Within HSE06+D3(BJ), Ta5CdSe12 (P31m) (far pair) (remark: doubtful: it includes the strain energy of another functional's geometry) is found to have a pair interaction energy E_int (negative values indicate attraction) of 0.019 eV.